With DFT-PBEsol, we obtain for eulytite (bismuth orthosilicate) (remark: of the electrons alone, at long wavelengths) an optical index n of 2.08 and a birefringence magnitude of 0.000. Experimentally, it has a refractive index of 2.1 (eulytite, at 589 nm).